Simulation summary

gas-phase reaction NiCl2(OH2) → NiCl2 + H2O / a collision-limit estimate on CCSD(T)//PBE0-D3(BJ) (remark: not checked against measurements; the program warned about an electronic state) / log10 of an upper bound on the high-pressure rate constant in s⁻¹ (200 °C) 5.7 / log10 of an upper bound on the high-pressure rate constant in s⁻¹ (300 °C) 7.4 / log10 of an upper bound on the high-pressure rate constant in s⁻¹ (400 °C) 8.6
gas-phase reaction MoI4 → MoI3 + I / a collision-limit estimate on ωB97M(2)//PBE0-D3(BJ) (remark: not checked against measurements) / log10 of an upper bound on the high-pressure rate constant in s⁻¹ (200 °C) -8.3 / log10 of an upper bound on the high-pressure rate constant in s⁻¹ (300 °C) -3.8 / log10 of an upper bound on the high-pressure rate constant in s⁻¹ (400 °C) -0.7
gas-phase reaction Sr(hfac)2 → Sr(hfac) + hfac, hfac: hexafluoroacetylacetonato / a collision-limit estimate on r²SCAN-D4//PBE0-D3(BJ) (remark: not checked against measurements) / log10 of an upper bound on the high-pressure rate constant in s⁻¹ (200 °C) -34.6 / log10 of an upper bound on the high-pressure rate constant in s⁻¹ (300 °C) -24.9 / log10 of an upper bound on the high-pressure rate constant in s⁻¹ (400 °C) -18.0
gas-phase reaction MgCp(OEt) → MgCp + OEt / a collision-limit estimate on CCSD(T)//PBE0-D3(BJ) (remark: not checked against measurements) / log10 of an upper bound on the high-pressure rate constant in s⁻¹ (200 °C) -26.3 / log10 of an upper bound on the high-pressure rate constant in s⁻¹ (300 °C) -18.5 / log10 of an upper bound on the high-pressure rate constant in s⁻¹ (400 °C) -13.0
gas-phase reaction [BH2(NMe2)]2 → 2 BH2(NMe2) / a collision-limit estimate on r²SCAN-D4//PBE0-D3(BJ) (remark: not checked against measurements) / log10 of an upper bound on the high-pressure rate constant in s⁻¹ (200 °C) 11.6 / log10 of an upper bound on the high-pressure rate constant in s⁻¹ (300 °C) 13.1
the gas-phase reaction NbCl5(PH3) → NbCl5 + PH3 / a collision-limit estimate on CCSD(T)//PBE0-D3(BJ) (remark: not checked against measurements; at the collision or kT/h limit) / log10 of an upper bound on the high-pressure rate constant in s⁻¹ (400 °C) 13.1
gas-phase reaction Sb(SiMe3)Cl2 → SbCl2 + SiMe3 / a collision-limit estimate on CCSD(T)//PBE0-D3(BJ) (remark: not checked against measurements) / log10 of an upper bound on the high-pressure rate constant in s⁻¹ (200 °C) -8.4 / log10 of an upper bound on the high-pressure rate constant in s⁻¹ (300 °C) -3.6 / log10 of an upper bound on the high-pressure rate constant in s⁻¹ (400 °C) -0.2
the gas-phase reaction [AlBr3]2 → 2 AlBr3 / a collision-limit estimate on ωB97M-V//PBE0-D3(BJ) (remark: not checked against measurements) / log10 of an upper bound on the high-pressure rate constant in s⁻¹ (200 °C) 5.9 / log10 of an upper bound on the high-pressure rate constant in s⁻¹ (300 °C) 8.2 / log10 of an upper bound on the high-pressure rate constant in s⁻¹ (400 °C) 9.8
gas-phase reaction Ga(NCO)3 → Ga(NCO)2 + NCO / a collision-limit estimate on r²SCAN-D4//PBE0-D3(BJ) (remark: not checked against measurements) / log10 of an upper bound on the high-pressure rate constant in s⁻¹ (200 °C) -24.2 / log10 of an upper bound on the high-pressure rate constant in s⁻¹ (300 °C) -16.7 / log10 of an upper bound on the high-pressure rate constant in s⁻¹ (400 °C) -11.4
gas-phase reaction Ge(CH2Ph)Cl3 → GeCl3 + CH2Ph / a collision-limit estimate on CCSD(T)//PBE0-D3(BJ) (remark: not checked against measurements) / log10 of an upper bound on the high-pressure rate constant in s⁻¹ (200 °C) -12.1 / log10 of an upper bound on the high-pressure rate constant in s⁻¹ (300 °C) -6.5 / log10 of an upper bound on the high-pressure rate constant in s⁻¹ (400 °C) -2.5
gas-phase reaction TaF4(NEt2) → TaF3(NEt2) + F / a collision-limit estimate on ωB97M-V//PBE0-D3(BJ) (remark: not checked against measurements) / log10 of an upper bound on the high-pressure rate constant in s⁻¹ (200 °C) -46.4 / log10 of an upper bound on the high-pressure rate constant in s⁻¹ (300 °C) -35.2 / log10 of an upper bound on the high-pressure rate constant in s⁻¹ (400 °C) -27.3
gas-phase reaction B(NMe2)(OH)2 → B(NMe2)(OH) + OH / a collision-limit estimate on r²SCAN-D4//PBE0-D3(BJ) (remark: not checked against measurements) / log10 of an upper bound on the high-pressure rate constant in s⁻¹ (200 °C) -44.5 / log10 of an upper bound on the high-pressure rate constant in s⁻¹ (300 °C) -33.4 / log10 of an upper bound on the high-pressure rate constant in s⁻¹ (400 °C) -25.7